When AuPt (space group P4/mmm) is calculated with PET-OMAD-S (machine-learned potential), the mean atomic volume is 15.9 Å³ per atom. When ordered W₀.₂₅Mo₀.₇₅Si₂ (space group C2/m) is calculated with r2SCAN, the density of states within about 0.4 eV of the Fermi energy is 0.096 states/eV per atom.